Calculated properties

compound, system, method, remark, result
1L-NbOBr2 in the NbOI2-type phase, "biaxially strained by +1%, homogeneous polarization reversal with the lattice clamped", HSE06 on r2SCAN+rVV10 geometries, not checked against measurements; not at this method's own saddle, switching barrier 70.14 meV per 8-atom cell
CHNH_ads → CNH_ads + H_ads on silicon-terminated NiSi2(111), -, harmonic transition-state theory on rev-vdW-DF2, this method missed its lab check on barriers, "lg(k_fwd/s⁻¹) at 200 °C 2.8; lg(k_fwd/s⁻¹) at 300 °C 4.6; lg(k_fwd/s⁻¹) at 400 °C 5.9; log10 of the reverse rate constant in s⁻¹ at 300 °C, per site at unit coverages 9.0"